{"formula": "Ac2CoSnO6", "sg": "C2/m, monoclinic", "xc": "mTASK", "remark": "not the ground state", "largest on-site spin moment [μ_B]": 2.767}